Formula; Symmetry; Theory; Volume [Å³/atom]
ordered In0.75Al0.25P; Pmm2; PBEsol; 24.0
CaAu3Ga2; Cmmm; PBEsol; 19.0